HSE06 gives a magnesium substitutional on indium adjacent to a tin substitutional on indium in bixbyite In2O3 (Ia-3) (charge +1, spin 1/2, on the In site with 6 O at a mean 2.18 Å and the In site with 6 O at a mean 2.19 Å, about C1 symmetry, nucleus: In with 6 O at 2.16 to 2.29 Å, 2.29 Å from the atom with the most spin) (remark: the isotropic part lacks core polarization) an isotropic ¹¹⁵In hyperfine coupling a of -58.1 MHz and an axial ¹¹⁵In hyperfine coupling b (A∥ = a + 2b) of -2.12 MHz.
PBEsol ΔSCF on r²SCAN geometries predicts that a beryllium substitutional on silicon in 4H-CSi (P63mc) (4H polytype, charge -2, on the Si site with 4 C at 1.89 to 1.90 Å, atom: Si with 4 C at 1.83 to 1.91 Å, 3.0 Å from the defect) (remark: such values missed their lab check; the frozen core may make Si's shifts 10 to 20% too large) has a core-level Si 2p binding-energy shift (relative to the same site in the perfect crystal) of -0.94 eV and a core-level Si 2p binding-energy shift (relative to the mean over Si's sites in the perfect crystal) of -0.92 eV.
r²SCAN on HSE06 geometries predicts that an oxygen substitutional on nitrogen adjacent to an interstitial hydrogen atom in h-BN (P63/mmc) (at the measured lattice, charge +1, spin 1/2, about Cs symmetry, nucleus: O with 3 B at 1.47 to 1.55 Å, part of the defect, 2.21 Å from the atom with the most spin) (remark: in a test radical the isotropic part was over 25% off the all-electron value) has an isotropic ¹⁷O hyperfine coupling a of -32.7 MHz and an axial ¹⁷O hyperfine coupling b (A∥ = a + 2b) of -6.78 MHz.
RPBE//rev-vdW-DF2 predicts that AlH(N(CH3)2)2 adsorbed on Al-terminated D023-ZrAl3(110) (remark: the same calculation in rev-vdW-DF2 missed its lab check on binding energies) has a harmonic free energy of adsorption at 10 Pa (200 °C) of -0.20 eV, a harmonic free energy of adsorption at 10 Pa (300 °C) of 0.12 eV and a harmonic free energy of adsorption at 10 Pa (400 °C) of 0.43 eV.
r²SCAN on HSE06 geometries predicts that a copper substitutional on zinc adjacent to a sulfur substitutional on oxygen in wurtzite OZn (P63mc) (charge +1, spin 1, about Cs symmetry, nucleus: O with 1 Cu at 1.88 Å and 3 Zn at 1.98 to 2.02 Å, 1.88 Å from the atom with the most spin, mean of 2 alike) (remark: another electronic state than HSE06's; in a test radical the isotropic part was over 25% off the all-electron value) has an isotropic ¹⁷O hyperfine coupling a of -16.9 MHz and an axial ¹⁷O hyperfine coupling b (A∥ = a + 2b) of -9.09 MHz.
r²SCAN+rVV10 predicts that the band of the Si-H stretch of SiH2 bonded to two Si (2 modes per cell) at the reacting site before the step Si2H5* → SiH* + SiH4(g) (at two bonded surface atoms (Si-Si2H5 and Si-H)) on otherwise hydrogen-terminated Si(110) surface (cell area 1.3 nm²) (remark: not checked against measurements) has an infrared intensity (per cell, field normal to the surface) of 2.8 km/mol.
optB88-vdW//rev-vdW-DF2 predicts that the reaction RuO4(g) + 4/3 SiH4(g) → Ru(s) + 4/3 SiO(g) + 8/3 H2O(g) (remark: this method missed its lab check, putting depositions too far uphill) has an electronic reaction energy of -4.45 eV, a reaction free energy with each gas at 1 bar (200 °C) of -5.36 eV, a reaction free energy with each gas at 1 bar (300 °C) of -5.63 eV and a reaction free energy with each gas at 1 bar (400 °C) of -5.89 eV.
r²SCAN+rVV10 predicts that the reaction Si-O + NH3 → Si-NH2 + H-O of one molecule with one Si-O bond in amorphous Zn2SiO4 (at one 1.65 Å bond picked for a low product, with the attacked Si bonded to 4 O, and the leaving O to 1 Si and 2 Zn at angles of 119° and 123° to the bond, at the transition state) (remark: a learned potential made the glass; other bonds change too) has a Bader charge of the attacked Si of 3.18 e, a Bader charge of the leaving O of -1.27 e, a Bader charge of the molecule's N of -1.55 e and a Bader charge of the transferred H of 0.48 e.
PBEsol on rescaled r²SCAN geometries predicts that a free-standing 1.33 nm diameter [010] nanowire of IrSi (Pnma) (32 atoms per repeat, as Ir16Si16) (remark: this method missed its lab check on elements' work functions) has a work function of 4.73 eV.
LAK on r²SCAN geometries gives a Ga atom (bonded to 5 O; 3.26 Å from the defect) at interstitial H (charge -1; as a hydroxyl; nearest metals Ga at 2.5 Å, Ga at 2.6 Å, In at 2.9 Å, In at 3.1 Å and Ga at 3.3 Å) in amorphous In-Ga-O with In:Ga = 1:2 (remark: such values missed their lab check; a learned potential made the glass; it may ionize in a larger cell; metals trap two of the electrons, and in HSE06 such forms are almost never as stable as charge +1) a quadrupole coupling C_Q of ⁷¹Ga of -14.8 MHz.
r²SCAN+rVV10//rev-vdW-DF2 predicts that COOH adsorbed on Mo(110) precovered with 4.5 N(CH3)2 per nm² (1.12 nm² cell) (remark: the same calculation in rev-vdW-DF2 missed its lab check on clean surfaces; the layer rearranges into a higher form than its reference, and a lower one may exist) has a formation energy (against H2O(g), CH4(g) and H2(g)) of 1.08 eV and a change in adsorption energy from the clean surface (positive if weaker) of 0.48 eV.
transition-state theory on r²SCAN+rVV10 gives the reaction Si-O + HCl → Si-Cl + H-O of one molecule with one Si-O bond in SiO2 in a low-density amorphous state (single site chosen for a low-energy product: bond length 1.64 Å, Si under attack with 4 O neighbors, departing O with 2 Si neighbors and a bond angle of 134°) (remark: not checked against measurements; the glass is a bond-switching model; rough, as the saddle's unstable mode wasn't resolved; no tunnelling or back reaction) a log10 of the prefactor in s⁻¹ (including the zero-point term, 900 °C) of 10.5.
PBEsol on HSE06 geometries gives Ca on Ga's site next to Fe on Ga's site in wurtzite GaN (P63mc) (charge +1, spin 5/2, about Cs symmetry, nucleus: Fe with 4 N at 1.83 to 1.94 Å, part of the defect and with the most spin) (remark: transition-metal guests' couplings missed their lab check; the ground state is unsure; not a gapped ground state in this method; the orbital term is left out, and may be large) an isotropic ⁵⁷Fe hyperfine coupling a of -8.63 MHz and an axial ⁵⁷Fe hyperfine coupling b (A∥ = a + 2b) of -1.46 MHz.
r²SCAN predicts that (N2)_i in amorphous In–Ga–Zn–O (In:Ga:Zn = 3:2:1) (averaged over void-adjacent sites) (remark: a learned potential made the glass; not checked against measurements; a lower hop is often missed; one hop doesn't show how mobile it is) has a lowest single-hop barrier (charge 0, N2 moves to another place) of 1.55 eV.
HISS predicts that C on N's site next to interstitial H in β-Si3N4 (P63/m) (on the N site with 3 Si neighbours at a mean 1.74 Å, net spin 1 μB at charge -1 and 0 μB at charge -2, in a metastable form at charge -2) (remark: one charge is never the lowest (negative U); the pair isn't bound at some charges; this method missed its lab check) has a transition level above valence band (-1/-2) of 6.08 eV and a transition level below conduction band (-1/-2) of 0.55 eV.
CCSD(T)//ωB97X-D3(BJ) gives the gas-phase formation of TiBr2F2 and HBr from TiBr3F and HF by protonolysis (remark: the same calculation in ωB97M-V missed its lab check on activation energies; its basis overbinds saddles with such heavy atoms, so the barrier is probably too low) an activation enthalpy at 298 K (from separated reactants, singlet path) of 37.0 kJ/mol.
DD-PBE0 on HSE06 geometries predicts that F on O's site next to F on O's site in HfO2 (Pca21) (charge +1, spin 1/2, on the O site with 3 Hf at a mean 2.10 Å and the O site with 3 Hf at a mean 2.10 Å, about C1 symmetry, nucleus: Hf with 7 O at 2.05 to 2.23 Å, 3.34 Å from the atom with the most spin) (remark: hardly checked against measurements for such a metal; this charge is never the stable one; the electron may be partly the host's own; the orbital term is left out, and may be large; the isotropic part lacks core polarization) has an isotropic ¹⁷⁷Hf hyperfine coupling a of 35.8 MHz and an axial ¹⁷⁷Hf hyperfine coupling b (A∥ = a + 2b) of -0.96 MHz.
ωB97M-V/SMD//B3LYP-D4 gives F⁻ attack on SiF3-CH2Si(OH)3 (a cluster representing SiC or SiCO) with Si–C cleavage in water (with 3 extra explicit water molecules and 1 M etchant, via an associative route) (remark: this method missed its lab check) a Gibbs energy of the product complex relative to the separated reactants (25 °C) of -110.1 kJ/mol.
HSE06 ΔSCF predicts that a Ga atom (bonded to 1 O at 1.89 Å and 3 N at 1.89 to 1.95 Å; bonded to the added O; 1.5 Å into the GaN from the interface at the N face (000-1) of GaN) at an N dangling bond (backed by three Ga) with O in place of the N (charge 0; 1.1 Å into the GaN from the interface at the N face (000-1) of GaN) in a stack of SiO2 on the polar faces of GaN (remark: atoms' shifts narrowly missed their lab check; one small model of the interface) has a core-level Ga 2p binding-energy shift (relative to the mean line inside the GaN without the defect) of 0.20 eV.
r²SCAN+rVV10 gives Hf0.5Zr0.5O2:Sn (Pca2₁, Sn on 6.25% of cation sites) ((111) layer under equibiaxial strain of -2%, one Hf15Zr15Sn2O64 special quasi-random cell, domain-wall-free polarization reversal through the tetragonal phase) (remark: this method missed its lab check; real films switch at far lower fields) an intrinsic coercive field from the path's steepest slope (forward) of 11.3 MV/cm and an intrinsic coercive field from the path's steepest slope (backward) of 11.1 MV/cm.
HSE06 on r²SCAN geometries gives an O atom (bonded to 4 In; 2.55 Å from the defect) at interstitial H (charge -1; as a hydroxyl; nearest metals In at 2.4 Å, Ga at 2.5 Å, In at 2.5 Å, In at 2.6 Å and Zn at 2.7 Å) in amorphous In-Ga-Zn oxide (In:Ga:Zn = 4:1:1) (remark: such values missed their lab check; a learned potential made the glass; it may ionize in a larger cell; metals trap two of the electrons, and in HSE06 such forms are almost never as stable as charge +1; includes a lasting rearrangement of the glass) a quadrupole coupling C_Q of ¹⁷O of 3.07 MHz.
HSE06 predicts that Bi on Si's site in Si2N2O (Cmc21) (net spin 1 μB at charge 0 and 0 μB at charge -1) (remark: such values missed their lab check) has a relaxation energy (charge 0, from the geometry of charge -1) of 1.07 eV, a Huang Rhys factor (charge 0, from the geometry of charge -1) of 53, an effective phonon energy (charge 0, along the 0/-1 configuration coordinate) of 16 meV, a relaxation energy (charge -1, from the geometry of charge 0) of 1.13 eV, a Huang Rhys factor (charge -1, from the geometry of charge 0) of 42 and an effective phonon energy (charge -1, along the 0/-1 configuration coordinate) of 22 meV.
HISS predicts that a selenium substitutional on oxygen in monoclinic O2Zr (3-fold Zr-coordinated O site, mean distance 2.09 Å, total magnetic moment 1 μB for q = +1 and 0 μB for q = 0) (remark: it has rearranged away from the named sites; one charge is never the lowest (negative U); such barriers missed their lab check, and real ones can be far lower) has a Marcus capture barrier (electron capture at charge +1) of 1.21 eV.
HSE06 predicts that a zinc substitutional on aluminum adjacent to an interstitial hydrogen atom in sapphire (Al2O3) (spin magnetic moments of 0 and 1 μB in charge states 0 and -1, respectively, metastable in charge state 0) (remark: one charge is never the lowest (negative U); one vibration describes it poorly; from an extrapolated curve; such barriers missed their lab check, and real ones can be far lower) has a classical capture barrier from the configuration-coordinate curves (electron capture at charge 0) of 0.52 eV and a Marcus capture barrier (electron capture at charge 0) of 0.29 eV.
ωB97X-D3(BJ) predicts that gaseous TeMe(OtBu)⁺ (doublet, cation of: (tert-butoxo)(methyl)tellurium) has a Te-C distance (center to ligand) of 2.083 Å, a Te-O distance of 1.877 Å and a C-Te-O angle of 92 degrees.
PBEsol gives rock-salt MgO with 4 B for Mg and 2 Mg vacancies in 16 formula units (lowest arrangement found, stress-free, space group Cm, pseudocubic axes a ≤ b ≤ c) (remark: the same calculation in r2SCAN+rVV10 missed its lab check; the rock-salt cell is partly reconstructed) a soft-mode frequency along a of 308 cm-1, a soft-mode frequency along b of 308 cm-1, a soft-mode frequency along c of 267 cm-1, a soft-mode share of the ionic permittivity along a of 0.11, a soft-mode share of the ionic permittivity along b of 0.11 and a soft-mode share of the ionic permittivity along c of 0.11.
HSE06 gives Sn on Ga's site next to a vacancy of Ga in beta-Ga2O3 (C2/m) (charge -1, spin 1/2, on the Ga site with 4 O at a mean 1.84 Å and the Ga site with 4 O at a mean 1.84 Å, about Cs symmetry, nucleus: Ga with 4 O at 1.83 to 1.86 Å, 3.27 Å from the atom with the most spin, mean of 2 alike) (remark: this charge is never the stable one; the isotropic part lacks core polarization) an isotropic ⁶⁹Ga hyperfine coupling a of -3.52 MHz and an axial ⁶⁹Ga hyperfine coupling b (A∥ = a + 2b) of 0.40 MHz.
B3LYP-D4/C-PCM gives the aqueous cleavage of the Si-Si bond of SiH3-SiH3 (a cluster model of silicon) by HF (1 further explicit water, etchant at 1 mol/L, direct path with no adduct) (remark: this method missed its lab check; a structure keeps a stray imaginary mode) a Gibbs energy rise at 25 °C (between the two points that set ωB97M-V's barrier) of 171.8 kJ/mol.
RPBE//rev-vdW-DF2 gives the decomposition of HI* to H* and I* on the (10-12) surface of TaSi2, Si-terminated and precovered with 6.5 I per nm² (surface cell area 1.53 nm²) (remark: not checked against measurements; the surface itself rearranges; an adsorbed state may be short-lived; the search may have missed a lower arrangement of the layer) a reaction energy (each species adsorbed separately) of 0.81 eV.
LAK on r²SCAN geometries predicts that an In atom (bonded to 5 O; 3.98 Å from the defect) at an O vacancy holding one H (charge +1; as H on metal; the missing O was bonded to 3 In and 1 Zn; nearest metals Zn at 2.0 Å, In at 2.1 Å, In at 2.2 Å, In at 2.8 Å and In at 3.5 Å) in amorphous In-Zn-O with In:Zn = 2:1 (remark: such values missed their lab check, which had only other elements; a learned potential made the glass; the sign means little, as η is near 1) has a quadrupole coupling C_Q of ¹¹⁵In of -104 MHz.
r²SCAN predicts that an interstitial aluminum atom in cubic O3Sc2 (in the lowest-energy configuration along its migration path) (remark: a rival form or path lies close; not checked against measurements) has a relaxation volume (charge +3, Fermi level at the valence band top) of 16.2 Å³ and a relaxation volume (charge +3, Fermi level at the conduction band bottom) of 20.2 Å³.
r²SCAN predicts that a Zn atom (neighbours O at 1.84, 1.86 and 1.93 Å; nearest metal Zn at 2.73 Å; 2.46 Å from the defect) at an O vacancy (charge +2; the missing O was bonded to 1 In and 3 Zn; nearest metals Zn at 2.0 Å, Zn at 2.2 Å, Zn at 2.5 Å, In at 2.6 Å and In at 3.3 Å) in amorphous In-Zn oxide (In:Zn = 1:5) (remark: not checked against measurements; a learned potential made the glass; without the cell's charged background, about 0.2 eV higher per unit of positive charge; with the core hole its sign may differ) has an initial-state Zn 1s binding-energy shift (relative to its element's mean in the defect-free film) of 1.12 eV and an initial-state Zn 1s binding-energy shift (relative to the same atom without the defect) of 1.29 eV.